Calculated properties

Crystal & Symmetry & Case & Functional & Remark & Result \\
\hline
InGa5As5Sb & P3m1 & +2.4% biaxial strain in the (0001) plane & GFN1-xTB (tight binding) & - & strain energy 10.21 meV atom⁻¹; half-trace of the in-plane stress tensor (compression negative) 2.615 GPa \\
WMoS2Se2 & R3m & at 1 GPa & GFN1-xTB (tight binding) & - & mean atomic volume 17.8 Å³/atom \\
TiPdAgAl & F-43m & - & PET-MAD-S 1.6 (machine-learned potential) & without LO-TO splitting & ω$_{max}$(Γ) 280 cm^-1 \\
BaTe2 & I4/mcm & - & GGA-PBEsol & - & minimum optical phonon frequency ω$_{min}$ at the Γ point (imaginary modes negative) -32.90 cm^-1 \\
Ca$_{2}$HfSnO$_{6}$ (calcium hafnium tin oxide) & Amm2 & - & BLYP & - & formation energy -2.79 eV atom⁻¹ \\
NbW$_{2}$S$_{6}$ (niobium tungsten sulfide) & - & atomically thin sheet, -1% biaxial strain in its plane & GGA-PBEsol & - & nearest-neighbor distance averaged over all atoms 2.399 Å; thickness between the outermost atoms 3.154 Å; shortest W–neighbor distance in the first coordination shell 2.391 Å; longest center-to-vertex distance in the W coordination polyhedron 2.401 Å \\
Ti$_{2}$Al$_{3}$C$_{4}$ (titanium aluminum carbide) & P6$_{3}$/mmc & - & r²SCAN & - & mean atomic volume 10.7 Å³/atom \\
S2 Se1 & C2 & +1% biaxial strain in the (010) plane & PBE+D3(BJ) & - & mean atomic volume 23.9 Å³/atom \\